Calculated properties

hexagonal TiMg2 (space group No. 191) / DFT (PBEsol) / directionally averaged resistivity–mean free path product 10.89 10⁻¹⁶ Ω m² / ab-plane ρ × λ 14.45 10⁻¹⁶ Ω m² / ρλ product along [001] 7.301 10⁻¹⁶ Ω m² / Poisson's ratio (Voigt–Reuss–Hill average) 0.273 / vL (polycrystal) 6.126 km/s / aggregate shear-wave velocity VS 3.421 km/s
Ba2SCl2 (space group P-3m1) / PET-OMat-S+D3(BJ) (machine-learned potential) / lowest Γ-point phonon frequency excluding acoustic modes (imaginary reported as negative) 62.81 cm-1
rhombohedral Ba3Lu4O9 (space group No. 155), +2% biaxial strain in (0001), no Poisson relaxation / DFT (r2SCAN) (remark: without LO-TO splitting) / highest optical phonon frequency at Γ 657 cm-1
rhombohedral Pb3SnSTe3 (space group No. 160), -1% [0001] uniaxial strain / AM05 / energy difference ΔE with respect to the unstrained lattice 0.422 meV per atom / σ_uniaxial (tensile > 0) -0.426 GPa
monoclinic Ta3Ge5As (space group No. 5) / optPBE-vdW / mean atomic volume 16.7 Å3/atom
tetragonal CaZr2Pt2 (space group No. 139) / DFT (LDA) / enthalpy of formation -0.83 eV/atom
tetragonal Li2AgAsS4 (space group No. 121) / DFT (PBEsol) (remark: without LO-TO splitting) / highest optical phonon frequency at Γ 403 cm-1
monoclinic Ba2SiS4 (barium thiosilicate) (space group No. 11) / rev-vdW-DF2 (remark: doubtful) / directional harmonic mean hole mass ⟨1/mh*⟩⁻¹ 0.787 m0